DFT results

[LAK on r²SCAN geometries] InGaZnO4 in the amorphous phase, O atom (bonded to 2 Ga and 1 Zn at 1.81 to 1.96 Å), defect-free quenched configuration #3 (remark: such values missed their lab check; a learned potential made the glass): ¹⁷O quadrupolar coupling constant C_Q = 5.48 MHz